First-principles data

Calculations on the (110) surface of cubic cobalt silicide (CoSi) (P2_13, #198) (B20 structure, 15.5 Å slab, relaxed in the 1×1 cell, cut between atomic planes 0.39 Å apart, with Si outermost on both sides, for the outermost Si atom) with r2SCAN (remark: r2SCAN probably overstates the clean faces' magnetism) yield an out-of-plane displacement Δz from the bulk site (positive outward) of -0.03 angstrom, a lateral displacement relative to the bulk-terminated position of 0.17 angstrom, a Bader charge of 0.28 e, a minimum Si-Co distance of 2.299 angstrom and a local magnetic moment of 0.02 μ_B.

With r2SCAN, we obtain for the (111) surface of cubic lead selenide (PbSe) (Fm-3m, #225) (Pb termination, Se site 1.43 Å deeper than the outermost atom, 17.8 Å slab with Se-terminated back face, cleaved at a 1.78 Å interplanar gap, geometry optimized with 1×1 periodicity) (remark: may depend on the slab's thickness) an out-of-plane displacement Δz from the bulk site (positive outward) of 0.71 angstrom, a lateral displacement relative to the bulk-terminated position of 0.00 angstrom, a Bader charge of -0.86 e and a minimum Se-Pb distance of 2.897 angstrom.

With r2SCAN, we obtain for a (101)-oriented tetragonal intermetallic NbAl3 surface (I4/mmm, #139) (relaxed 1×1 D0_22 slab (17.5 Å thick, Al-terminated both sides, cut at a 0.87 Å layer gap), one face, the Nb atom lying 0.78 Å below the outermost atom) (remark: r2SCAN probably overstates the clean faces' magnetism) an out-of-plane displacement Δz from the bulk site (positive outward) of -0.02 angstrom, a lateral displacement relative to the bulk-terminated position of 0.05 angstrom, a Bader charge of -0.48 e and a minimum Nb-Al distance of 2.677 angstrom.

With r2SCAN, we obtain for a (0001)-oriented hexagonal Mg surface (P6_3/mmc, #194) (15.4 Å slab model cleaved across an interlayer gap of 2.57 Å, relaxed with (1×1) periodicity, Mg atom nearest the vacuum) an out-of-plane displacement Δz from the bulk site (positive outward) of 0.03 angstrom, a lateral displacement relative to the bulk-terminated position of 0.00 angstrom and a minimum Mg-Mg distance of 3.175 angstrom.

With PBEsol, we obtain for the [0-11] step (for a miscut toward (100)) on the (211) surface of cubic W (Im-3m, #229) (unreconstructed monolayer-high step modeled by a (411) vicinal slab with 4.6 Å terraces, at the W site having 10 neighbors within a radius of 3.28 Å) a displacement u⊥ from the bulk lattice site (normal to the vicinal plane, positive outwards) of -0.09 angstrom, an average relative bond-length change Δd/d_bulk of -1.4 % and an εd − EF (occupied states only) of -2.36 eV.

With r2SCAN, we obtain for the (110) surface of orthorhombic titanium silicide (TiSi2) (Cmcm, #63) (C49-type (a < c < b), 17.1 Å thick slab, 1×1 relaxation cell, cut across a 0.70 Å interplanar gap, both faces Ti-terminated, the Si atom at a depth of 0.73 Å beneath the outermost atom) (remark: r2SCAN probably overstates the clean faces' magnetism) an out-of-plane displacement Δz from the bulk site (positive outward) of 0.20 angstrom, a lateral displacement relative to the bulk-terminated position of 0.06 angstrom, a Bader charge of -0.41 e and a minimum Si-Si distance of 2.366 angstrom.